YC (yttrium monocarbide) in No. 63, fixed YB cell | DFT (LDA) | calculated VBM–CBM gap 0.00 eV
Zn₅CdTe₆ in No. 157 | M05-2X | calculated VBM–CBM gap 4.68 eV
SrMg2Si2O7 in Imm2 | DFT-r2SCAN | D_calc 3.864 g/cm^3 | mean nearest-neighbour distance 1.825 Å | unit-cell edge length a 3.660 Å | cell parameter along the b axis 14.19 Å | cell length c 5.038 Å | average nearest-neighbor distance at the 5-coordinate Si site 1.747 Å
TiIrAl₅ in No. 123 | DFT (LDA) | DOS within ~0.2 eV of EF 0.438 states/eV per atom
ordered LiTa₀.₅Nb₀.₅O₃ in No. 1 | HSE06+BSE | Eb (lowest direct exciton) 1.239 eV | photon energy of the first optically allowed exciton resonance 4.194 eV | refractive index at λ = 589 nm from the Bethe–Salpeter equation 2.120
HgGeF₆ in No. 148 | PET-MAD-S 1.6 (machine-learned potential) | B0 28 GPa
CaNi₄S₆O₂ in No. 166 | DFT-PBEsol | volume per atom 18.2 Å³/atom
Ag5Pt in Cmmm | DFT-PBEsol | DOS within ~0.2 eV of EF 0.263 states/eV per atom | shear modulus (VRH average) 41.81 GPa | aggregate Young's modulus Y (VRH) 114.1 GPa | ν_VRH 0.365 | speed of sound (longitudinal, polycrystalline) 3.967 km/s | polycrystalline transverse sound velocity 1.830 km/s
ordered Ba₂Sb₀.₅As₀.₅ in No. 123, fixed Sr₄SbAs cell | DFT-r2SCAN | DOS within ~0.2 eV of EF 0.540 states/eV per atom | polarization-averaged intraband plasma energy 2.307 eV | in-plane Drude plasma frequency 2.274 eV | ωp ∥ c 2.371 eV | direction-averaged resistivity scaling figure of merit (ρ0λ) 38.75 10⁻¹⁶ Ω m² | ρλ figure of merit for basal-plane transport 38.39 10⁻¹⁶ Ω m²
SrSc₂TiO₆ in No. 164 | ωB97X | calculated min. direct gap 8.520 eV
ordered LaP₀.₂₅As₀.₂₅Sb₀.₅ in No. 10, under uniaxial strain of -0.5% in the [001] direction | HISS+SOC | volume per atom 31.6 Å³/atom
CuPtF6 in R-3, -1% uniaxial strain along [0001] | DFT-r2SCAN | DOS within ~0.2 eV of EF 0.648 states/eV per atom | spin polarisation near the Fermi level -100 % | maximum local spin moment 0.794 μ_B | strain energy per atom 0.218 meV atom⁻¹ | axial stress under uniaxial loading (tensile positive) -0.546 GPa
AlGeS₂ in No. 166 | PET-OMAD-S (machine-learned potential) | lowest q = 0 optical phonon frequency ν_opt (minus sign if imaginary) 98.56 1/cm
TiO2-II in Pbcn, +3.6% shear strain between [001] and [100] | DFT-PBEsol | strain energy per atom 4.956 meV atom⁻¹ | τ 4.343 GPa
Ca3YLu2Ir6 in Cmmm | vdW-DF-cx | DOS within ~0.4 eV of EF 0.421 states/eV per atom
Ga₂Al₃As₄Bi in No. 160 | DFT-PBEsol | volume per atom 24.4 Å³/atom
Sc₂Cu₃In₂ in No. 166 | DFT-HSE06 | formation energy from the elements -0.21 eV/atom
BaTiO₃ (barium titanate) in No. 20 | LDA+U | calculated VBM–CBM gap 2.26 eV; vs experimental value: BaTiO3 (tetragonal, P4mm): band gap 3.3 eV
BaPt₂Zn₄ in No. 139 | DFT-r2SCAN | calculated VBM–CBM gap 0.00 eV
Cs₃La₃Te₂S₄ in No. 1 | DFT-r2SCAN | D_calc 4.485 g/cm^3 | mean nearest-neighbour distance 3.115 Å | unit-cell edge length a 7.730 Å | cell parameter along the b axis 7.755 Å | cell length c 8.942 Å | avg. distance from Te to its 3 NNs 3.264 Å
Mo₄Rh₃Pt in No. 42 | SevenNet-l3i5 (machine-learned potential) | volume per atom 15.1 Å³/atom
ordered K₀.₂₅Rb₀.₂₅Li₀.₅I in No. 38 | DFT-r2SCAN (remark: doubtful: the cell and its end members may not have kept one structure) | ΔH_mix relative to RbLiI₂ (Cmcm) and KLiI₂ (Cmcm) 1.165 meV atom⁻¹
LaInAl2N4 in I-4 | DFT-r2SCAN | lowest q = 0 optical phonon frequency ν_opt (minus sign if imaginary) 154.8 1/cm
AgGaBr₄ in No. 5 | DFT-HSE06 | calculated VBM–CBM gap 4.19 eV